DFT results

Calculations on hexagonal AlMoO₃ in P6₃/mmc with r2SCAN+U yield a maximum on-site magnetic moment of 1.76 μB, a volume magnetization μ0M of 0.00 T and a magnetic energy difference ΔE = E_other − EFM (lowest-energy other order) of -122 meV per magnetic atom.
Calculations on tetragonal CaMnPH in P4/nmm with DFT-r2SCAN yield a maximum on-site magnetic moment of 3.58 μB, a volume magnetization μ0M of 0.00 T and a magnetic energy difference ΔE = E_other − EFM (lowest-energy other order) of -481 meV per magnetic atom.